Calculated properties

1. Hf₂Rh₂GaAl intermetallic (P6̄m2, #187): HSE06 minimum optical phonon frequency ω_min at the Γ point (imaginary modes negative) -49.40 1/cm
2. TeS₂ (P3̄m1, #164): r2SCAN+D3(BJ) computed VBM–CBM gap 0.4 eV